DFT results

Pt2NiGe3 [R3m]; PET-OMat-S (machine-learned potential); elastic stiffness constant C44 7.20 GPa; Voigt-Reuss-Hill Poisson ratio ν_VRH 0.469; longitudinal wave speed cL in a polycrystal 3.528 km s⁻¹; transverse sound velocity vt of the polycrystalline aggregate 0.848 km s⁻¹; Debye temperature (elastic) 111.1 K
MgCdTe2 [Amm2], +3% uniaxial strain along [010]; DFT-r2SCAN; lowest photon energy hν with α ≥ 10 μm⁻¹ 2.805 eV; reflectance (589 nm) 22.56 %; refractive index at a wavelength of 589 nm 2.797; extinction coefficient at 589 nm 0.174; refractive index at a wavelength of 193 nm 1.720; extinction coefficient at 193 nm 2.487